DFT results

Within DFT-HSE06, ordered GeSe₀.₂₅Te₀.₁₂₅S₀.₆₂₅ (Cm) (remark: doubtful: it includes the strain energy of another functional's geometry) is found to have an enthalpy of mixing ΔH_mix from the Pm end members Ge₄SeTe₃ and Ge₄SeS₃ of -24.75 meV atom⁻¹.